Computed values

BaCaZrPbO₆ (Cm, No. 8), 1 + 1 superlattice by r²SCAN => me* 0.42 mₑ
perovskite-type RbNbO3 (Amm2) by HSE06 => me* 0.65 mₑ